DFT results

Calculations on Mg$_{4}$ZnCdO$_{6}$ (magnesium zinc cadmium oxide) (space group Pm, #6) with HSE06 hybrid DFT yield an energy relative to the composition-weighted average of Mg$_{2}$ZnO$_{3}$ and Mg$_{2}$CdO$_{3}$ in their P2/m forms of 2.347 meV per atom.